Zirconium replacing antimony (ZrSb) in BiSbTe3 (No. 10) (alloy with ordered site occupancies) was studied in DD-RSH-CAM (remark: a further charge may be stable; this method missed its lab check), where its most positive stable charge state equals 1 e and its lowest value of q among the stable charge states equals 0.00 e.

Within rev-vdW-DF2//r2SCAN+rVV10, the etch step CCl4(g) → CCl3 (near the surface, with no covalent bond to it) + Cl (on 1 Zn), where the CCl3 is held as a cation (CCl4 breaking its C-Cl bond) on clean zb ZnS(110) slab (in-plane supercell area: 1.22 nm2) (remark: not checked against measurements) is found to have an adsorption energy of the reactant in the initial state, negative when bound of -0.41 eV and an energy change from the separated reactants to the product of 0.45 eV.

Within r2SCAN-D4/SMD//B3LYP-D4 with no outer waters, the aqueous conversion of [Cu(C9H6NO)(H2O)4]⁺ (octahedral, doublet, ligand bound by 1 phenolic O and 1 ring N) to [Cu(C9H6NO)(H2O)2]⁺ (square planar, doublet, ligand bound by 1 phenolic O and 1 ring N) (balanced by liquid water; ligand, in any protonation state: 8-hydroxyquinolinate) (remark: not checked against measurements) is found to have a standard Gibbs free energy change at 25 °C of 6.3 kJ mol⁻¹.

Within r2SCAN meta-GGA, vacancy-compensated Ge-doped ZnO in the layered hexagonal phase, kept flat, with 4.17% Ge and 4.17% vacancies per cation site (σ = 0, single SQS configuration, Zn44Ge2O48) (remark: not checked against measurements) is found to have a ΔE vs. wurtzite (B4) of 90.7 meV per formula unit.

Within r2SCAN meta-GGA, tantalum replacing gallium (TaGa) in zinc-blende gallium phosphide (global-minimum configuration found for each charge state) (remark: not checked against measurements) is found to have an ε(0/+1) − Ev of 0.54 eV, a shift per unit pressure of the (+1/0) defect level measured from the valence band edge, ET − EV of -9 meV/GPa and a d(EC − ET)/dp, +1/0 level of -10 meV/GPa.

Within r2SCAN meta-GGA, silver replacing carbon (AgC) in silicon carbodiimide nitride (No. 41) (remark: this charge state isn't settled) is found to have a Bader charge of the Ag atom in charge state +2 of 0.68 e and a Bader charge of the Ag atom in charge state 0 of 0.75 e.

An N atom (bonded to 1 Si at 1.78 Å and 3 Ga at 2.00 to 2.01 Å; bonded to the added Si; 1.5 Å into the GaN from the interface at the Ga face (0001) of GaN) at a Ga dangling bond (backed by three N) with Si in place of the Ga (charge +1; spin moment 1 μB; 1.0 Å into the GaN from the interface at the Ga face (0001) of GaN) in a stack of Al2SiO5/GaN(0001) was studied in HSE06 ΔSCF (remark: atoms' shifts narrowly missed their lab check; one small model of the interface; the mean of any spin-split line), where its XPS binding-energy shift of N 1s from the same atom's defect-free value equals 1.03 eV.

Within PBEsol on HSE06 geometries, Ga on Si's site next to Si on C's site in 4H-SiC (P63mc) (4H polytype, charge 0, spin 1/2, on the hexagonal site of Si and the quasi-cubic site of C, about Cs symmetry) (remark: a mean over unlike nuclei or directions) is found to have a total spin-up minus spin-down population of the C atoms of 0.42 electrons, a total spin-up minus spin-down population of the Ga atoms of 0.14 electrons and a total spin-up minus spin-down population of the Si atoms of 0.44 electrons.

An ordered monolayer of the thiol C6HF5S (R-SH → RS* + H*, R = pentafluorophenyl, H* on a surface anion) on pristine (101) face of TiO2 in the anatase structure (areal density 2.58 nm⁻², 1-molecule supercell) was studied in BEEF-vdW on rev-vdW-DF2 geometries (remark: this kind of calculation missed its lab check; such changes were mostly too negative), where its change in work function after coating, taken as the vacuum-level step with band bending neglected equals 0.42 eV.

An ordered monolayer of the phosphonic acid C6H2F5O3P (R-PO(OH)2 → RPO3H* + H*, R = pentafluorophenyl, H* on a surface anion) on bare GaN(10-10) (2.43 molecules per nm², 2 per cell) was studied in rev-vdW-DF2 (remark: not checked against measurements; protons moved, so the layer isn't quite the equation's product), where its reaction energy per molecule relative to the uncoated surface and gas-phase molecules (negative = favorable) equals -5.41 eV and its ΔE_rxn per unit area (vs uncoated surface + gas, negative if exothermic) equals -13.2 eV/nm².

Aluminum replacing zirconium neighboring yttrium replacing zirconium (AlZr–YZr) in monoclinic zirconia (charge -2, atom: Y with 7 O at 2.17 to 2.43 Å, part of the defect) was studied in r2SCAN ΔSCF (remark: such values missed their lab check, which had only other elements), where its Y 3d core-level shift with respect to Y_Zr in the -1 charge state equals 0.09 eV, its Y 3d initial-state CLS vs. Y_Zr (q = -1) equals 0.10 eV and its core-hole screening contribution to the Y 3d binding-energy shift with respect to substitutional Y_Zr with charge -1 equals -0.01 eV.

Within r2SCAN+rVV10, the reaction AlMe2* → AlMe* + Me* (further dissociation; following AlMe3 → AlMe2* + Me*; the grafted Al is bonded to three N and one Si of the surface) on bare β-Si3N4(0001) (computational cell spanning 1.50 nm^2) (remark: a ligand had already left the adsorbed group, unlike in the equation; the starting fragment isn't quite the equation's; so low a frequency is only rough) is found to have an imaginary wavenumber of the transition state (lower limit) of 176 cm^-1.

Within HSE06 on r2SCAN geometries, an O atom (bonded to 4 Zn at 1.86 to 2.04 Å) in In-Zn-O in the amorphous phase (In:Zn at. ratio 1:3) (defect-free, melt-quenched sample 7) (remark: such values missed their lab check; a learned potential made the glass) is found to have a ¹⁷O quadrupole coupling C_Q (eQV_zz/h) of 1.70 MHz.

The reaction AsH2* → AsH* + H* (decomposition of an adsorbed fragment; the group's H moves to a surface Ge atom that is three or more bonds from its site, and its As atom bonds to a surface Ge atom that is two bonds from its site) at the two atoms of one dimer (Ge-AsH2 and Ge-H) on Ge(001)-(2×1), bare except at the reaction site (2.56 nm² simulation cell) was studied in r2SCAN+rVV10 (remark: not checked against measurements), where its reaction energy into the product at the optimal site identified equals -0.29 eV.

Within r2SCAN meta-GGA, an O atom (bonded to 1 Ga and 3 Zn; 3.60 Å from the defect) at interstitial H (charge +1; as a hydroxyl; nearest metals Zn at 2.3 Å, Ga at 2.5 Å, Ga at 2.6 Å, Zn at 2.7 Å and Ga at 3.1 Å) in amorphous phase of In-Ga-Zn-O with 1:3:6 cation stoichiometry (remark: not checked against measurements; a learned potential made the glass; without the cell's charged background, about 0.2 eV higher per unit of positive charge; with the core hole its sign may differ) is found to have an O 1s XPS binding energy shift (initial-state approximation) referenced to the mean of all O sites in the defect-free film of 0.01 eV and an O 1s binding energy shift in the initial-state approximation, relative to the same atom without the defect of 0.06 eV.

Mo(PF3)4_ads → Mo(PF3)3_ads + PF3_ads on Mo2N(001) (β phase, Mo/N surface termination) was studied in rev-vdW-DF2 (remark: this method missed its lab check), where its ETS − EIS, with the adsorbed reactant as initial state equals 0.08 eV.

Within DFT-LDA, polar o-ZrO2 co-doped on the cation sublattice with Sr (6.25%) and Nb (12.5%) (σ = 0, single SQS configuration, Zr26Nb4Sr2O64) (remark: not checked against measurements) is found to have a lattice parameter a of 5.218 Å, a b-axis lattice constant of 5.026 Å and a unit-cell edge c of 5.071 Å.

adsorbed cyclo-CH(CH3)CH2CH2CH2CH2 on the (100) surface of rhodium was studied in optB88-vdW//rev-vdW-DF2 (remark: the same calculation in rev-vdW-DF2 missed its lab check), where its adsorption energy (negative values indicate binding) equals -0.88 eV and its formation energy (reference species: CH4(g), H2(g)) equals 3.14 eV.

Within LAK on r2SCAN geometries, an O atom (bonded to 2 Ga and 1 Zn; 3.92 Å from the defect) at interstitial H (charge -1; as a hydroxyl; nearest metals Ga at 2.5 Å, Zn at 2.5 Å, Zn at 2.5 Å, Zn at 2.6 Å and Ga at 2.7 Å) in Ga-Zn-O in the amorphous phase (Ga:Zn at. ratio 2:1) (remark: such values missed their lab check; a learned potential made the glass; metals trap two of the electrons; includes a lasting rearrangement of the glass) is found to have a ¹⁷O quadrupole coupling C_Q (eQV_zz/h) of 5.26 MHz.

Within r2SCAN on rescaled PBEsol geometries, a freestanding 1.13 nm (111) film of platinum (No. 225) (5-atomic-layer slab, ordered Cl adsorption on the top side at a coverage of 7.5 × 10¹⁴ atoms/cm²) is found to have a density of states at the Fermi energy per conductor atom of 2.10 states/(eV atom).

gaseous Ir(PF3) (name: (trifluorophosphine)iridium) was studied in binary-encounter-Bethe (BEB) theory on G0W0 levels//ωB97X-D3(BJ) (remark: not checked against measurements), where its electron-impact ionization rate constant (Maxwellian EEDF, Te = 2 eV) equals 7.2e-16 m³/s, its electron-impact ionization rate constant (Maxwellian EEDF, Te = 3 eV) equals 4.4e-15 m³/s, its electron-impact ionization rate constant (Maxwellian EEDF, Te = 5 eV) equals 2.3e-14 m³/s and its electron-impact ionization rate constant (Maxwellian EEDF, Te = 10 eV) equals 1e-13 m³/s.

the surface reaction MoBr4* + SiI3* → MoBr3* + SiBrI3* on an Mo/Si-terminated (110) slab of tetragonal MoSi2 was studied in RPBE//rev-vdW-DF2, where its activation energy Ea (reference: reactants adsorbed separately) equals 1.27 eV.

Within optB88-vdW//rev-vdW-DF2, TiCpCl3 adsorbed on Al-terminated γ-TiAl(110) precovered with 5.8 C2H5 per nm² (periodic surface cell of 1.37 square nanometres) (remark: the same calculation in rev-vdW-DF2 missed its lab check on clean surfaces; the surface itself rearranges; may include a further rebuilding of the surface; it binds differently on the clean surface) is found to have an adsorption energy difference from the bare surface (positive if weaker) of 0.29 eV.

O-site F in amorphous In-Ga mixed oxide ([In]:[Ga] = 1:2) was studied in DD-PBE0 (remark: a learned potential made the glass; not checked against measurements), where its standard deviation over sites of the Fermi level, counted upwards from the conduction band minimum, at which the ion takes two electrons and parts into a neutral O vacancy and a distant ion (charge +1) equals 0.27 eV.